DFT results

Within r2SCAN with HSE06 band edges, Ir on the Al site (Ir_Al) in ordered Ga0.125Al0.875N in Cm (atomically ordered alloy, substitution at the 4b Wyckoff site, 4 neighbouring N atoms, average site–N distance 1.89 Å) (remark: a charge may not be stable) is found to have a q_min (lowest stable charge state) of -3 e.
Ti on the B site (Ti_B) in cubic boron phosphide was studied in DD-RSH-CAM (remark: a lower state may be missing; a charge may not be stable; a further charge may be stable; this method missed its lab check), where its q_min (lowest stable charge state) equals -1 e.
Hf on the Mg site (Hf_Mg) in magnesium aluminate spinel in Fd-3m was studied in r2SCAN with HSE06 band edges (remark: a further charge may be stable), where its q_min (lowest stable charge state) equals -1 e.
Within HSE06, Cr in an interstitial position (Cr_i) in α-germanium selenide in Pnma (remark: a lower state may be missing; a further charge may be stable; this method missed its lab check) is found to have a q_min (lowest stable charge state) of -1 e.
Sn on the S site (Sn_S) in ordered GeSe0.75S0.25 in P-1 (alloy with an ordered atomic arrangement) was studied in r2SCAN+rVV10 with HSE06 band edges (remark: a further charge may be stable; a lower state may be missing), where its q_min (lowest stable charge state) equals -2 e.
Within DD-RSH-CAM, Au in an interstitial position (Au_i) in alpha-quartz germanium dioxide in P3121 (remark: a lower state may be missing; this method missed its lab check) is found to have a q_min (lowest stable charge state) of -1 e.
Within DD-RSH-CAM, B on Nb's site in ferroelectric LiNbO3 in R3c is found to have a q_min (lowest stable charge state) of -2 e.
Within r2SCAN with HSE06 band edges, C on the Se site (C_Se) in ordered ZnSe0.25S0.75 in P-43m (alloy with an ordered atomic arrangement) (remark: a further charge may be stable) is found to have a q_min (lowest stable charge state) of -2 e.
Within HSE06, Ir on the Mg site (Ir_Mg) in ordered Mg0.25Zn0.75Se in P-43m (alloy with an ordered atomic arrangement) is found to have a q_min (lowest stable charge state) of -1 e.